Simulation summary

Compound & System & Theory & Remark & Result \\
\hline
short-circuited Ru(0001)/Hf0.5Zr0.5O2(111)/Ru(0001) capacitor with a polar Pca2_1 film & 6 cation planes thick, ordered alloy, hcp Ru strained to fit the film, abrupt single-domain model, polarization counted from cubic fluorite, with 1/2 O removed for each outermost cation at its top interface, polarized away from the top interface & LDA on r²SCAN+rVV10 geometries & not checked against measurements & out-of-plane electric field in the film (negative if it opposes the polarization) 2.4 MV/cm \\
Ir(001)/w-AlN(0001)/Ir(001) capacitor in short circuit & 8 cation planes thick, fcc Ir strained to fit the film, abrupt single-domain model & RPBE on r²SCAN+rVV10 geometries & not checked against measurements & out-of-plane electric field in the film (negative if it opposes the polarization) 2.9 MV/cm \\
SrRuO3/t-BaTiO3 (P4mm)/SrRuO3 (001) junction with RuO2-terminated electrodes at zero bias (short circuit) & 25 cation planes thick, ending in BaO, cubic perovskite SrRuO3 strained to fit the film, abrupt single-domain model & PBEsol on r²SCAN+rVV10 geometries & not checked against measurements; sensitive to spin; a band edge is near the Fermi level in r2SCAN+rVV10, so carriers may spill into the film & out-of-plane electric field in the film (negative if it opposes the polarization) -1.7 MV/cm \\
wurtzite-phase Al0.75Sc0.25N (0001) layer between two grounded Zr-terminated ZrN (111) contacts & 8 cation planes thick, ordered alloy with zigzag chains of the rarer cation, rock-salt ZrN strained to fit the film, abrupt single-domain model & LDA on r²SCAN+rVV10 geometries & not checked against measurements; a band edge is near the Fermi level in r2SCAN+rVV10, so carriers may spill into the film & out-of-plane electric field in the film (negative if it opposes the polarization) 5.9 MV/cm \\
capacitor stack at 0 V (film: wurtzite AlN (0001), both electrodes: Ru (0001)) & 12 cation planes thick, hcp Ru strained to fit the film, abrupt single-domain model & RPBE on r²SCAN+rVV10 geometries & not checked against measurements; sensitive to the k-mesh & out-of-plane electric field in the film (negative if it opposes the polarization) 0.7 MV/cm \\
short-circuited W(110)/Hf0.5Zr0.5O2(001)/W(110) capacitor with a polar Pca2_1 film & 8 cation planes thick, ordered alloy, bcc W strained to fit the film, abrupt single-domain model, polarization counted from cubic fluorite, with 1/2 O added and 1/2 H added for each outermost cation at its top interface, polarized toward the top interface & TASK on r²SCAN+rVV10 geometries & not checked against measurements & out-of-plane electric field in the film (negative if it opposes the polarization) 0.5 MV/cm \\
Mo(110)/m-Hf0.5Zr0.5O2(001) (P21/c)/Mo(110) capacitor under short-circuit boundary conditions & 8 cation planes thick, ordered alloy, clamped to the polar phase's lattice, twofold axis a along the polar phase's long axis, bcc Mo strained to fit the film, abrupt single-domain model & r²SCAN+rVV10 & not checked against measurements & out-of-plane electric field in the film (magnitude) 0.2 MV/cm \\
tetragonal P4mm BaTiO3(001) ferroelectric capacitor with Al(001) electrodes under short-circuit boundary conditions & 17 cation planes thick, ending in TiO2, fcc Al strained to fit the film, abrupt single-domain model & LDA on r²SCAN+rVV10 geometries & not checked against measurements; carriers spilled into the film in r2SCAN+rVV10, so barriers and fields reflect a pinned band edge, not the interface & out-of-plane electric field in the film (negative if it opposes the polarization) 0.0 MV/cm \\